DFT results

PBEsol ΔSCF on r2SCAN+rVV10 geometries run on (101)-oriented α-cristobalite SiO2 with a single-silanol surface concentration of 4.9 × 10¹⁴ cm⁻², surface O atom (bonded to H and Si, and to Al of the adsorbate; 0.1 Å above the adsorbate-free surface's top heavy atom) beside intact adsorbed AlMe2F, areal coverage of 0.61 per square nanometer (remark: its lab check passed, but had no case like this) finished: O 1s binding energy (referenced to the vacuum level of the adsorbate-free surface, calibrated to one measured line) = 539.89 eV, ΔEB(O 1s) relative to the substrate line = 1.95 eV
r2SCAN ΔSCF on r2SCAN+rVV10 geometries run on bare m-HfO2(001) surface, surface O atom (bonded to 4 Hf; 2.0 Å below the surface's top heavy atom; one of 4 alike) (remark: its lab check passed, but had no case like this; the surface is metastable, as it has a lower form) finished: EB(O 1s) (E_vac = 0, calibrated to one experimental line) = 536.36 eV, ΔEB(O 1s) relative to the substrate line = 0.31 eV, O 1s initial-state shift vs. the substrate line = 0.24 eV, ΔBE_final(O 1s) vs. substrate peak = 0.07 eV